First-principles data

| crystal | space group | system | theory | remark | result |
|---|---|---|---|---|---|
| Hg$_2$ZnTe$_3$ | No. 9 | antisite Te on the Zn sublattice | r2SCAN+rVV10 with HSE06 band edges | - | transition level above valence band (+2/+1) 0.05 eV; transition level below conduction band (+2/+1) 0.61 eV; transition level above valence band (+1/0) 0.36 eV; transition level below conduction band (+1/0) 0.30 eV |
| Zr2SeS3 | C2/m | Se vacancy | DD-RSH-CAM | further charges may be stable | transition level above valence band (+2/+1) 1.45 eV; transition level below conduction band (+2/+1) 0.05 eV; transition level above valence band (+1/0) 1.49 eV; transition level below conduction band (+1/0) 0.01 eV |
| luzonite-type InGa$_3$P$_4$ | - | substitutional Si on the Ga site | HSE06 | - | transition level above valence band (+1/0) 2.03 eV; transition level below conduction band (+1/0) 0.02 eV |
| CdInAsS | No. 160 | substitutional Li on the Cd site | r2SCAN+rVV10 with HSE06 band edges | - | transition level above valence band (0/-1) 0.04 eV; transition level below conduction band (0/-1) 0.88 eV |
| monoclinic ZrO$_2$ | - | Cl–vacancy defect pair (Cl$_\text{O}$–V$_\text{O}$) | PBE0 | - | transition level above valence band (+3/+2) 4.24 eV; transition level above valence band (+2/+1) 4.50 eV; transition level above valence band (+1/0) 5.09 eV; transition level above valence band (0/-1) 5.41 eV; transition level above valence band (-1/-2) 5.54 eV |
| zinc-blende SiGe | - | As–vacancy defect pair (As$_\text{Si}$–V$_\text{Ge}$), ordered alloy phase | HSE06 | As_Si–v_Ge(+1) can rearrange into a lower defect; As_Si–v_Ge(0) can rearrange into a lower defect; at or just beyond a band edge in HSE06 | transition level above valence band (+1/0) -0.01 eV; transition level below conduction band (+1/0) 1.11 eV |
| Ag$_3$SbSe$_4$ | No. 31 | substitutional Cr on the Sb site | r2SCAN+rVV10 with HSE06 band edges | - | transition level above valence band (+1/0) 0.06 eV; transition level below conduction band (+1/0) 0.81 eV; transition level above valence band (0/-1) 0.58 eV; transition level below conduction band (0/-1) 0.29 eV |
| tetradymite-type Bi$_2$Te$_2$Se | - | substitutional Pb on the Bi site | DD-RSH-CAM | - | transition level above valence band (0/-1) 0.00 eV; transition level below conduction band (0/-1) 0.58 eV |